Calculated properties

Formula, Case, Method, Remark, Result
glassy InGaZnO4, "O atom (bonded to 1 Ga and 2 Zn; 2.69 Å from the defect) at an O vacancy holding one H (charge +1; as H on metal; the missing O was bonded to 1 In, 1 Ga and 1 Zn; nearest metals Ga at 1.7 Å, Zn at 2.1 Å, In at 2.3 Å, Zn at 2.8 Å and Zn at 3.0 Å)", r2SCAN meta-GGA, such values missed their lab check; a learned potential made the glass, ¹⁷O quadrupolar coupling constant C_Q 2.47 MHz; EFG tensor asymmetry 0.72
amorphous In-Ga-Zn oxide (In:Ga:Zn = 4:2:3), "O atom (bonded to 2 In, 1 Ga and 1 Zn; 3.61 Å from the defect) at an O vacancy (charge +2; the missing O was bonded to 1 In, 1 Ga and 2 Zn; nearest metals Zn at 2.3 Å, Zn at 2.3 Å, Ga at 2.9 Å, Ga at 3.2 Å and In at 3.7 Å)", HSE06 on r2SCAN geometries, such values missed their lab check; a learned potential made the glass; includes a lasting rearrangement of the glass, ¹⁷O quadrupolar coupling constant C_Q 3.19 MHz
amorphous In-Zn mixed oxide with a molar In-to-Zn ratio of 1:1, "O atom (bonded to 2 In and 2 Zn; 3.19 Å from the defect) at an O vacancy (charge 0; the missing O was bonded to 2 In and 3 Zn; nearest metals Zn at 1.7 Å, In at 2.0 Å, Zn at 2.2 Å, Zn at 2.6 Å and In at 2.6 Å)", r2SCAN meta-GGA, such values missed their lab check; a learned potential made the glass, ¹⁷O quadrupolar coupling constant C_Q -2.35 MHz; EFG tensor asymmetry 0.41
amorphous indium gallium zinc oxide with an atomic ratio of In:Ga:Zn = 2:1:2, "O atom (bonded to 1 Ga and 3 Zn; 2.48 Å from the defect) at an O vacancy (charge +2; the missing O was bonded to 1 Ga and 3 Zn; nearest metals Ga at 2.1 Å, Zn at 2.2 Å, Zn at 2.3 Å, Zn at 2.7 Å and Zn at 3.2 Å)", r2SCAN meta-GGA, such values missed their lab check; a learned potential made the glass; includes a lasting rearrangement of the glass, ¹⁷O quadrupolar coupling constant C_Q -2.65 MHz; EFG tensor asymmetry 0.62
amorphous indium gallium zinc oxide with an atomic ratio of In:Ga:Zn = 3:1:2, "O atom (bonded to 1 In and 3 Zn at 1.89 to 2.29 Å), defect-free quenched configuration #4", HSE06 on r2SCAN geometries, such values missed their lab check; a learned potential made the glass, ¹⁷O quadrupolar coupling constant C_Q -4.11 MHz
amorphous In-Ga-Zn oxide (In:Ga:Zn = 1:1:4), "O atom (bonded to 2 In and 2 Zn at 1.95 to 2.31 Å), defect-free, quenched sample 1", r2SCAN with semicore states, such values missed their lab check; a learned potential made the glass, ¹⁷O quadrupolar coupling constant C_Q 2.59 MHz
amorphous In-Zn mixed oxide with a molar In-to-Zn ratio of 1:3, "O atom (bonded to 3 Zn; 3.32 Å from the defect) at interstitial H (charge -1; as H on metal; nearest metals Zn at 1.7 Å, Zn at 1.7 Å, Zn at 2.6 Å, Zn at 2.6 Å and Zn at 2.7 Å)", LAK on r2SCAN geometries, "such values missed their lab check; a learned potential made the glass; usually not the lowest form at this charge; the sign means little, as η is near 1", ¹⁷O quadrupolar coupling constant C_Q -3.85 MHz